Simulation summary

TaRuGe [P-6m2] / PET-OMAD-S (machine-learned potential) / formation energy: -0.4 eV per atom
FeIr6Pt [#123], V_Fe[0] defect, 32-atom cell / HSE06 / near-Fermi-level density of states (DOS, window half-width ≈ 0.4 eV): 0.800 states/eV per atom / spin polarisation in the vicinity of the Fermi level: 2.44 % / maximum site-projected spin moment: 3.657 Bohr magnetons
V4Ni2P3 [#38] / r2SCAN / near-Fermi-level density of states (DOS, window half-width ≈ 0.2 eV): 0.726 states/eV per atom / Hill shear modulus: 106.7 GPa / polycrystalline Young's modulus (Hill): 276.4 GPa / Poisson's ratio νH in the Hill approximation: 0.296 / polycrystalline longitudinal sound velocity: 7.541 km s⁻¹ / aggregate shear-wave velocity VS: 4.061 km s⁻¹
Co2AgCu [#139] / HISS / near-Fermi-level density of states (DOS, window half-width ≈ 0.2 eV): 0.266 states/eV per atom / spin polarisation in the vicinity of the Fermi level: -22.07 %
L10 CoPt, Ca_Pt defect, 1 in 16 / r2SCAN (remark: doubtful: it includes the strain energy of another functional's geometry) / ΔE_sub: 1.6 eV
NbFe2 [#227], V_Nb[0] defect, 24-atom cell / PBEsol / near-Fermi-level density of states (DOS, window half-width ≈ 0.4 eV): 1.212 states/eV per atom / spin polarisation in the vicinity of the Fermi level: -3.26 % / total magnetic moment per cell: 17 Bohr magnetons / maximum site-projected spin moment: 1.401 Bohr magnetons
LiF2H [R-3m], S substituting for F, 1 in 16 / PBEsol (remark: doubtful: two programs disagree under PBEsol) / maximum site-projected spin moment: 0.165 Bohr magnetons
ordered W0.5Mo0.5STe [#6], S_Te[0] defect (site 4 of 4), 24-atom cell, from the pure elements / MACE-MPA-0 (machine-learned potential) (remark: doubtful: it includes the strain energy of another functional's geometry) / energy of formation: -1.2 eV